crystal & symmetry & case & functional & result \\
\hline
intermetallic Pd₂AgZn & Fm3̄m & at 16 GPa & WC & density of states within about 0.2 eV of the Fermi energy 0.171 states/eV per atom; Fermi velocity averaged over the Fermi surface 10.24 10⁵ m/s \\
intermetallic TiW & Imma & - & PBEsol & density of states within about 0.2 eV of the Fermi energy 1.155 states/eV per atom; Fermi velocity averaged over the Fermi surface 3.535 10⁵ m/s; free-carrier plasma energy averaged over all directions 5.425 eV; ⟨ρλ⟩ (orientational average) 7.305 10⁻¹⁶ Ω m² \\